Formula  System  Functional  Remark  Result
amorphous Ga2O3 with an O vacancy  180-atom cell, configuration 2  HISS + transition-state theory with r2SCAN prefactors  a learned potential made the glass; not checked against measurements  defect diffusivity at 100 °C in charge state +2, as log10(D in cm²/s) -26.6; defect diffusivity at 200 °C in charge state +2, as log10(D in cm²/s) -21.4; defect diffusivity at 300 °C in charge state +2, as log10(D in cm²/s) -18.0; defect diffusivity at 400 °C in charge state +2, as log10(D in cm²/s) -15.7
low-density a-InGaZnO4 (5.24 g/cm³) with interstitial H  sample-averaged value  HSE06 + transition-state theory with r2SCAN prefactors  a learned potential made the glass; the activation energy is too high, to judge by measurements  log10 of the defect diffusion coefficient in cm²/s at 100 °C, with the Fermi level at the CBM and trapping at charge -1 -18.3; log10 of the defect diffusion coefficient in cm²/s at 200 °C, with the Fermi level at the CBM and trapping at charge -1 -14.9; log10 of the defect diffusion coefficient in cm²/s at 300 °C, with the Fermi level at the CBM and trapping at charge -1 -12.7; log10 of the defect diffusion coefficient in cm²/s at 400 °C, with the Fermi level at the CBM and trapping at charge -1 -11.1